First-principles data

Calculations on tris(tert-butoxy)(hydroxy)silane adsorbed on a-SiO₂ with a surface OH coverage of 4.1 per nm² (10 Pa gas pressure, 1.45 nm² cell) with transition-state theory on HSE06-D3(BJ)//r²SCAN+rVV10 (remark: not checked against measurements; one patch of a glass that a learned potential made; the slab has a lower form) yield a log10 of the equilibrium fractional coverage by the intact molecule, ignoring reactions (250 °C) of -0.8.